Crystal & Space group & System & Functional & Remark & Surface energy per unit area [J m-2] \\
\hline
orthorhombic ZnSb & Pbca & (111) surface & r²SCAN & - & 0.40 \\
spinel ZnIn$_2$O$_4$ & - & (310) surface & r²SCAN & may be polar & 1.34 \\
NdPO$_4$ & I4$_1$/amd & (310) surface & r2SCAN+rVV10 & - & 1.05 \\
Zr4Ni4GaGe2As & R3m & (10-14) surface, no spin & r²SCAN & may be polar & 1.92 \\
Li5SbO5 & C2/m & (010) surface & r²SCAN & - & 0.75 \\
Fe$_2$CoNi & P2/m & (001) surface & r²SCAN & - & 2.15 \\
Ba$_2$ZnAs$_2$ & Ibam & (100) surface & r²SCAN & - & 0.36 \\
Be$_3$SiAs$_2$Se$_2$ & P$\bar{4}$m2 & (113) surface & r²SCAN & - & 0.89 \\
Sr$_3$LaO$_4$ & Pm$\bar{3}$m & (310) surface & r²SCAN & - & 0.72 \\
MnNi4Al2Ge & R-3m & (11-20) surface & r²SCAN & - & 1.49 \\
PtSnO4 & P21212 & (100) surface & r²SCAN & - & 1.77 \\
Mg$_3$GeN & Pm$\bar{3}$m & (310) surface & r²SCAN & - & 1.01 \\